DFT results

With r²SCAN molecular dynamics, we obtain for the recoil ejection of Mo from the surface of initially bare Mo(110), then modified (added H: 4.8 per nm²) (kick along the outward normal to the Mo atom, which has 10 Mo-Mo and 2 Mo-H bonds to the surface and lies 1.10 Å below the highest atom, 0.84 nm² cell at 0 K, one trajectory after a recoil of 8.122 eV) a kinetic energy of Mo along the surface normal at t = 13.99 fs of 7.05 eV, a kinetic energy of Mo along the surface normal at t = 27.19 fs of 5.88 eV, a kinetic energy of Mo along the surface normal at t = 42.59 fs of 4.67 eV, a kinetic energy of Mo along the surface normal at t = 60.19 fs of 3.42 eV, a kinetic energy of Mo along the surface normal at t = 79.99 fs of 2.36 eV and a kinetic energy of Mo along the surface normal at t = 106.39 fs of 1.46 eV.